We ran r2SCAN+rVV10 on a hydroxylated bixbyite In$_{2}$O$_{3}$(111) slab with 3.4 OH_br per nm² plus 0.6 adsorbed HF per nm² (1.78 nm² slab cell) (remark: from a provisional projection) and found that its mean F-In ICOHP for added F bonded to 1 In is -4.39 eV and its mean BO(F–In) by ICOBI, added F bonded to 1 In is 0.43.
We ran r2SCAN+rVV10 on initially clean InP(110) with 0.7 adsorbed HF molecules per nm² (1.47 nm² slab cell) (remark: from a provisional projection) and found that its mean F-In ICOHP for added F bonded to 1 In is -5.11 eV and its mean BO(F–In) by ICOBI, added F bonded to 1 In is 0.58.